Computed values

PBEsol run on TiSnS2TeSe, sheet finished: density of states N(E) averaged over approximately EF ± 0.4 eV = 0.334 states/eV per atom
PW91 run on orthorhombic MoNiCuAl (Pmmm), Ga_Al, 12.5% Ga finished: density of states N(E) averaged over approximately EF ± 0.4 eV = 0.955 states/eV per atom
LAK run on tetragonal IrCoCuAl3 (P4mm), neutral Vac_Cu, 24-atom cell finished: density of states N(E) averaged over approximately EF ± 0.4 eV = 0.260 states/eV per atom, spin polarisation in the vicinity of the Fermi level = -8.96 %, largest on-site spin moment = 1.016 μB
LDA run on orthorhombic MgCuAl2 (Cmcm), neutral Vac_Cu, 32-atom cell finished: density of states N(E) averaged over approximately EF ± 0.4 eV = 0.282 states/eV per atom
LDA run on rhombohedral ordered Sn0.125Si0.375Ge0.5 (R3m), As_Ge (site 2 of 4), 25% As finished: density of states N(E) averaged over approximately EF ± 0.4 eV = 0.245 states/eV per atom
AM05 run on rhombohedral Hf4NbN5 (R-3m), Ta_Hf (site 1 of 2), 8.33% Ta finished: density of states N(E) averaged over approximately EF ± 0.4 eV = 0.295 states/eV per atom
r2SCAN run on monoclinic SnSi2 (C2/m), As_Sn (next to 1 Si and 3 Sn), 12.5% As finished: density of states N(E) averaged over approximately EF ± 0.4 eV = 0.164 states/eV per atom
PBE+D3(BJ) run on trigonal NbWS3Te (P3m1), neutral Vac_W, 24-atom cell finished: density of states N(E) averaged over approximately EF ± 0.4 eV = 0.804 states/eV per atom
PBEsol run on rhombohedral tetratantalum hafnium pentacarbide (HfTa4C5) (R-3m), Ti_Hf, 1 in 4 finished: density of states N(E) averaged over approximately EF ± 0.4 eV = 0.289 states/eV per atom
r2SCAN run on TaNb4VN6 (Amm2) finished: density of states N(E) averaged over approximately EF ± 0.4 eV = 0.202 states/eV per atom, ΔH_mix relative to TaNb5N6 (P-62m) and TaV5N6 (P-62m) = 16.50 meV atom⁻¹
PBEsol run on trigonal Cd2SnSSe2 (P3m1), Ga_Cd (next to 6 Se), 25% Ga finished: density of states N(E) averaged over approximately EF ± 0.4 eV = 0.201 states/eV per atom
optB88-vdW run on cubic copper disulfide (CuS2) (Pa-3), Se_S, 6.25% Se finished: density of states N(E) averaged over approximately EF ± 0.4 eV = 0.532 states/eV per atom
PBEsol run on tetragonal Na4MgAu (I422) finished: density of states N(E) averaged over approximately EF ± 0.4 eV = 0.385 states/eV per atom
optB88-vdW run on NaTlIn2C2 (P-6m2), Cd substituting for Tl, 1 in 4 finished: density of states N(E) averaged over approximately EF ± 0.4 eV = 0.291 states/eV per atom
r2SCAN run on trigonal ZrTi2N3 (P-3m1) finished: density of states N(E) averaged over approximately EF ± 0.4 eV = 0.379 states/eV per atom
MS2 run on tetragonal Au2CuSn (P4mm) finished: density of states N(E) averaged over approximately EF ± 0.4 eV = 0.275 states/eV per atom
PBE run on cubic Hf4C3N (Pm-3m), B_C, 1 in 12 finished: density of states N(E) averaged over approximately EF ± 0.4 eV = 0.191 states/eV per atom
PW91 run on AlB2-type yttrium diboride, C_B, 25% C finished: density of states N(E) averaged over approximately EF ± 0.4 eV = 0.252 states/eV per atom
AM05 run on tetragonal HfTaC2 (P4/mmm) finished: density of states N(E) averaged over approximately EF ± 0.4 eV = 0.243 states/eV per atom
optB88-vdW run on LuThAl6 (P-6m2), neutral B interstitial, 24-atom cell finished: density of states N(E) averaged over approximately EF ± 0.4 eV = 0.410 states/eV per atom
PBEsol run on tetragonal Na2MnCoAs2 (P-4m2), neutral Vac_Co, 24-atom cell (remark: doubtful) finished: density of states N(E) averaged over approximately EF ± 0.4 eV = 0.517 states/eV per atom, spin polarisation in the vicinity of the Fermi level = 19.53 %, total spin moment ms of the cell = 8.472 μB, largest on-site spin moment = 2.708 μB
PBEsol run on Cs3Y3N2 (P-62m), S substituting for N, 1 in 6 finished: density of states N(E) averaged over approximately EF ± 0.4 eV = 1.076 states/eV per atom
MS2 run on hcp Al (P63/mmc), (10-10) surface, 9.9 Å film finished: density of states N(E) averaged over approximately EF ± 0.4 eV = 0.459 states/eV per atom
PBEsol run on cubic CuIn5Se8 (F-43m) (remark: doubtful: the average over energy may be far from the value at the Fermi level itself, and can even change the other way) finished: density of states N(E) averaged over approximately EF ± 0.4 eV = 0.270 states/eV per atom